Simulation summary

compound; symmetry; system; functional; remark; result
PdCrOSe; Pm, No. 6; +0.8% uniaxial strain along [001]; SevenNet-0 (machine-learned potential); -; "E_strained − E_unstrained -1.862 meV atom⁻¹; uniaxial tensile stress (negative in compression) -3.054 GPa"
Hf7ZrN8; P-6m2; -2% biaxial strain in the (10-10) plane; MACE-MPA-0 (machine-learned potential); -; "E_strained − E_unstrained 17.11 meV atom⁻¹; average in-plane normal stress (+ tensile, − compressive) -12.12 GPa"
GaInAsBi; P3m1; +2% biaxial strain in the (11-20) plane, other dimensions held; PET-OMat-S (machine-learned potential); -; "E_strained − E_unstrained 7.080 meV atom⁻¹; average in-plane normal stress (+ tensile, − compressive) 1.732 GPa"
In4TeSeS2; R3m, No. 160; +1.12% shear strain between [1-100] and [0001]; DFT-LDA; -; "E_strained − E_unstrained 0.126 meV atom⁻¹; shearing stress (τ) 0.126 GPa"
VRbCl3; P6_3/mmc, No. 194; +0.75% biaxial strain in the (0001) plane; MACE-MPA-0 (machine-learned potential); -; "E_strained − E_unstrained 0.340 meV atom⁻¹; average in-plane normal stress (+ tensile, − compressive) 0.255 GPa"
Mn2Sr3Ba3N6; P-6, No. 174; +3% biaxial strain in the (0001) plane; PET-OMat-S (machine-learned potential); -; "E_strained − E_unstrained 2.517 meV atom⁻¹; average in-plane normal stress (+ tensile, − compressive) 0.363 GPa"
BaH2 (barium hydride); Pnma, No. 62; +1.2% uniaxial strain along [100]; CHGNet 0.3.0+D3(BJ) (machine-learned potential); -; "E_strained − E_unstrained 0.200 meV atom⁻¹; uniaxial tensile stress (negative in compression) 0.302 GPa"
Hf2ZrNbO8; Pmm2; +2% biaxial strain in the (001) plane; DFT (PBEsol); doubtful; E_strained − E_unstrained 15.27 meV atom⁻¹